Simulation summary

DFT-r2SCAN run on WFe4 [I4/mmm] finished: magnetic moment = 1.80 μB/atom
HLE17 run on PtCo2Pd [P4mm] finished: magnetic moment = 1.03 μB/atom
r2SCAN+rVV10 run on Li2OsCl6 [R-3] finished: magnetic moment = 0.22 μB/atom
DFT-PBEsol run on VW2S4 [C2/m] finished: magnetic moment = 0.04 μB/atom